Hg1 P2 [Pna21, #33], -0.75% uniaxial strain along [001] by PET-OMat-S (machine-learned potential) => elastic strain energy 0.239 meV/atom, σ_uniaxial (tensile > 0) -0.427 GPa